* monoclinic Na₂AlScSe₄ (P2/m, monoclinic): GGA-PBEsol hole effective mass m_h* harmonically averaged over directions 0.350 m_0